Calculated properties

Crystal, Space group, Case, Theory, Remark, Defect formation enthalpy ΔHf [eV]
AuCl2IRb4, "P2/m, #10", "neutral vacant I site (Va_I), 32-atom host supercell, chemical potentials taken from the elemental phases", r²SCAN, -, 3.9
Pd3Pt2, "I4/mmm, #139", "neutral vacant Pd site (Va_Pd) (next to 4 Pd and 8 Pt), 25-atom supercell, Pd-rich conditions", OFR2, doubtful: it includes the strain energy of another functional's geometry, 1.2
Ba2Bi5Ga, "I4mm, #107", "neutral N at an interstitial site (N_i), 32-atom host supercell, chemical potentials taken from the elemental phases", r²SCAN, doubtful: it includes the strain energy of another functional's geometry, 1.1
Mg2Zn4SeTe5, P3m1, "neutral Zn-on-Te antisite (site 5 of 5), 36-atom cell, from the pure elements", LDA, doubtful: it includes the strain energy of another functional's geometry, 5.0